Crystal	System	Method	Remark	Result
unsupported 6-cation-layer Hf0.5Zr0.5O2 (-111) slab cleaved from the monoclinic P21/c phase	Hf and Zr in alternate planes, with 2 H2O taken up on each face, doped with 2 La for Hf and 1 O vacancy per 44 Å² cell, dopants in the second cation layer at the face with the higher vacuum level before doping	r2SCAN on r2SCAN+rVV10 geometries	not checked against measurements	reaction energy for La doping that consumes hexagonal La2O3 and yields monoclinic HfO2 0.827 eV per La
a free-standing (001) film of 6 cation layers cut from polar orthorhombic (Pca21) ZrO2	polar axis c, 1×2 cell, with 2 × (OH⁻ added on the positive face and H⁺ added on the negative face), doped with 1 La for Zr and 1 interstitial H per 53 Å² cell, dopants in the outermost cation layer at the polarization's positive face	r2SCAN+rVV10	not checked against measurements	E_sol (from H2O and hexagonal La2O3, releasing m-ZrO2) -1.780 eV per La